Within optB88-vdW//r2SCAN+rVV10, MoCl5 adsorbed on a full inhibitor layer of 1,2-ethanedithiol (bound by ethanedithiol → C2H5S2* + ½ H2; 3.4 per nm²), less one molecule per cell, on clean TiN(100) surface (in-plane cell area 1.78 nm²) (remark: not checked against measurements; the reference layer relaxed to a lower form) is found to have a molecular ΔE_ads (negative for binding) of -3.51 eV.

Within transition-state theory on rev-vdW-DF2//r2SCAN+rVV10, the reaction Ru(tmm)(CO)3 → Ru(tmm)(CO)2* + CO* (Ru(tmm)(CO)3 = tricarbonyl(trimethylenemethane)ruthenium) at a full inhibitor layer of aniline (bound by aniline → C6H6N* + ½ H2; 3.9 per nm²), less one molecule per cell, on bare Cu(100) (1.01 nm² cell, gas at 10 Pa) (remark: not checked against measurements; from a constrained structure, not a true saddle; the inhibitors move aside, over an unknown barrier; the product can fall back, so it assumes a further step that takes 1 s; the top may be a constrained point on the way into the layer; with estimated vibrations) is found to have a log10 of the net rate per site in s⁻¹ at 150 °C, ignoring competing reactions of -15.5, a log10 of the net rate per site in s⁻¹ at 250 °C, ignoring competing reactions of -15.0 and a log10 of the net rate per site in s⁻¹ at 350 °C, ignoring competing reactions of -14.6.

Within transition-state theory on ωB97M-V//r2SCAN+rVV10, the reaction O-H* + LaCp3 → O-La(C5H5)2* + CpH (LaCp3 = tris(cyclopentadienyl)lanthanum) at a full inhibitor layer of (dimethylamino)trimethylsilane (bound by SiMe3(NMe2) + H* → SiC3H9* + C2H7N; 2.8 per nm²) on amorphous SiO₂ with 4.1 OH/nm² (1.45 nm² slab cell, gas phase at 10 Pa) (remark: not checked against measurements; a spectator ligand has slipped on or left its metal; one patch of a glass that a learned potential made; the slab has a lower form; with estimated vibrations) is found to have a log10[k(250 °C)/s⁻¹] for the adsorbed precursor state reacting of -17.2.

The reaction Hf(NMe2)4 → HfC8H24N4(H)* (in which the surface's O-H bond parts, with what it took from the surface in brackets; Hf(NMe2)4 = tetrakis(dimethylamido)hafnium) at a full inhibitor layer of butyltrihydroxysilane (bound by Si(nBu)(OH)3 + OH* → SiC4H11O3* + H2O; 4.2 per nm²) on amorphous HfO₂ with 6.7 OH/nm² (1.19 nm² slab cell, gas phase at 10 Pa) was studied in transition-state theory on r2SCAN+rVV10 (remark: not checked against measurements; from a constrained structure, not a true saddle; one patch of a glass that a learned potential made; the reference layer relaxed to a lower form; the top may be a constrained point on the way into the layer; with estimated vibrations), where its log10 of the attempt frequency for reaction from the adsorbed state in s⁻¹ at 250 °C equals 9.4 and its log10[k(250 °C)/s⁻¹] for the adsorbed precursor state reacting equals 0.0.

The reaction [C2H6N]* + AlMe3 → Me* + [C2H6N]AlMe2 (AlMe3 = trimethylaluminium) at a full inhibitor layer of bis(dimethylamino)dimethylsilane (bound by SiMe2(NMe2)2 → SiC4H12N* + C2H6N*; 1.3 per nm²) on bare W(110) surface (1.48 nm² slab cell, gas phase at 10 Pa) was studied in transition-state theory on rev-vdW-DF2//r2SCAN+rVV10 (remark: not checked against measurements; from a constrained structure, not a true saddle; the top may be a constrained point on the way into the layer; with estimated vibrations), where its log10 of the net rate per site in s⁻¹ at 150 °C, ignoring competing reactions equals -2.2, its log10 of the net rate per site in s⁻¹ at 250 °C, ignoring competing reactions equals -2.2 and its log10 of the net rate per site in s⁻¹ at 350 °C, ignoring competing reactions equals -2.1.

Within rev-vdW-DF2//r2SCAN+rVV10, the reaction AlH3(NMe3) → AlH2(NMe3)* + H* (AlH3(NMe3) = trihydrido(trimethylamine)aluminium) at a full inhibitor layer of (dimethylamino)trimethylsilane (bound by SiMe3(NMe2) → SiC5H14N* + ½ H2; 1.9 per nm²), less one molecule per cell, on bare Ru(0001) surface (in-plane cell area 1.57 nm²) (remark: not checked against measurements; an unconfirmed saddle) is found to have a TS energy relative to separated reactants of -3.59 eV and a ΔE‡ shift of the TS level by the inhibitor (inhibited − uninhibited, best site on each) of 0.39 eV.

Within transition-state theory on ωB97M-V//r2SCAN+rVV10, the reaction N-H* + Ru(tmm)(CO)3 → N-Ru(CO)3(tmm·H)* (Ru(tmm)(CO)3 = tricarbonyl(trimethylenemethane)ruthenium) at a full inhibitor layer of octylphosphonic acid (bound by OctPO3H2 + NH2* → PC8H18O3* + NH3; 4.3 per nm²), less one molecule per cell, on a-Si₃N₄ surface bearing 4.3 NH₂ groups and 4.3 NH groups per nm² (1.16 nm² slab cell, gas phase at 10 Pa) (remark: not checked against measurements; a lower path may exist; energies may be too low, as the slab itself rearranged; from a constrained structure, not a true saddle; its edge-sharing tetrahedra may be unusually reactive; one patch of a glass that a learned potential made; the final products' energy is unknown; the reference layer relaxed to a lower form; the slab has a lower form; with estimated vibrations) is found to have a log10 of the net rate per site in s⁻¹ at 150 °C, ignoring competing reactions of -63.3, a log10 of the net rate per site in s⁻¹ at 250 °C, ignoring competing reactions of -51.3 and a log10 of the net rate per site in s⁻¹ at 350 °C, ignoring competing reactions of -43.1.